Crystal	Symmetry	System	Method	Remark	Result	experimental value
Sn2Pd9Hf	P4/mmm	-	DFT (PBEsol)	-	K0 186 GPa	-
Sn2NiCoIn2	R3m	-0.8% biaxial strain in the (11-20) plane	r2SCAN-L	-	density of electronic states g(E) within roughly 0.2 eV on either side of the Fermi level 0.569 states/eV per atom	-
C4H9Cl2F3O3PSeSb	P21/c	on the lattice of C4H9Cl2F3O3PSSb	r2SCAN+D3(BJ)	doubtful: two programs disagree under rVV10	direction-averaged hole mass mh (harmonic mean) 3.134 m_e	-
Rb2CdTiO4	I-4	-	MACE-MPA-0 (machine-learned potential)	-	heat of formation -2.17 eV/atom	-
TlHg2LiTe4	Ama2	-	PET-OMAD-S (machine-learned potential)	-	GH 10.29 GPa; polycrystalline Young's modulus (Hill) 27.74 GPa; highest phonon frequency at q = 0 for the cell used in the calculation 379.7 cm-1; energy relative to the I-42m ordering -0.342 meV atom⁻¹; Poisson's ratio (Voigt–Reuss–Hill average) 0.347; isotropic aggregate VP 2.527 km/s	-
Pd3Mn	P63/mmc	-	DFT (r2SCAN)	-	K0 161 GPa	-
delta-tungsten carbide	-	+1.5% uniaxial strain along [11-20]	hybrid DFT (HSE06)	-	theoretical energy gap 0.00 eV	unstrained WC (P-6m2): band gap = 0 eV (a metal, no gap)
AlGaInAs3	I4mm	-	PET-MAD-S 1.6 (machine-learned potential)	-	elastic stiffness constant C44 32.50 GPa; Poisson's ratio (Voigt–Reuss–Hill average) 0.274; isotropic aggregate VP 4.650 km/s; transverse sound velocity vt of the polycrystalline aggregate 2.596 km/s; Debye temperature from elastic constants 308.9 K	-